DFT results

heavily doped CdTe (F-43m) with 3.12% substitution of Cd by Li ([Li] = 4.5×10²⁰ cm⁻³) (neutral dopants in a periodic supercell, lattice constants fixed at the undoped r2SCAN+rVV10 values, without SOC) was studied in TASK on r²SCAN geometries (remark: not checked against measurements), where its EV − EF equals 0.122 eV and its EC − EF equals 2.169 eV.
Within LAK on r²SCAN geometries, CdTe (F-43m) with P on 3.12% of the Te sites (4.5×10²⁰ cm⁻³) (periodic array of neutral dopants, at the undoped r2SCAN+rVV10 lattice, no spin-orbit coupling) (remark: not checked against measurements) is found to have a VBM position above EF in the charged, jellium-compensated undoped cell with the same hole count of 0.125 eV.
heavily doped BAs (F-43m) with 1.56% substitution of B by Be ([Be] = 5.7×10²⁰ cm⁻³) (periodically doped with neutral impurities, r2SCAN cell parameters from before doping, excluding SOC) was studied in HSE06 on r²SCAN geometries (remark: not checked against measurements), where its depth of EF below the valence-band edge for rigid undoped-host bands with the same hole count equals 0.248 eV and its D(EF) for rigid bands of the pure host at matched hole density equals 3.6e+21 per eV per cm³.
Na-doped ZnTe (F-43m, 6.25% of Zn sites substituted, 1.1×10²¹ cm⁻³) (neutral dopants in a periodic supercell, lattice constants fixed at the undoped r2SCAN+rVV10 values, without SOC) was studied in TASK on r²SCAN geometries (remark: not checked against measurements), where its depth of EF below the valence-band edge for rigid undoped-host bands with the same hole count equals 0.258 eV and its D(EF) for rigid bands of the pure host at matched hole density equals 6.8e+21 per eV per cm³.
BAs (F-43m) with Zn on 3.12% of the B sites (1.1×10²¹ cm⁻³) (periodic array of neutral dopants, at the undoped r2SCAN lattice, no spin-orbit coupling) was studied in LAK on r²SCAN geometries (remark: not checked against measurements), where its EV − EF equals 0.339 eV and its EC − EF equals 1.861 eV.
cubic BN (F-43m) doped with C on 6.25% of the N sites (5.3×10²¹ cm⁻³) (periodically doped with neutral impurities, r2SCAN cell parameters from before doping, excluding SOC) was studied in TASK on r²SCAN geometries (remark: not checked against measurements), where its depth of EF below the valence-band edge for rigid undoped-host bands with the same hole count equals 0.521 eV and its D(EF) for rigid bands of the pure host at matched hole density equals 1.6e+22 per eV per cm³.
Within TASK on r²SCAN geometries, heavily doped BAs (F-43m) with 1.56% substitution of B by Mg ([Mg] = 5.7×10²⁰ cm⁻³) (periodically doped with neutral impurities, r2SCAN cell parameters from before doping, excluding SOC) (remark: not checked against measurements) is found to have a depth of EF below the valence-band edge for rigid undoped-host bands with the same hole count of 0.285 eV and a D(EF) for rigid bands of the pure host at matched hole density of 3.1e+21 per eV per cm³.
heavily doped AlP (F-43m) with 3.12% substitution of Al by Be ([Be] = 7.6×10²⁰ cm⁻³) (periodically doped with neutral impurities, r2SCAN cell parameters from before doping, excluding SOC) was studied in HSE06 on r²SCAN geometries (remark: not checked against measurements), where its EV − EF equals 0.136 eV and its EC − EF equals 2.381 eV.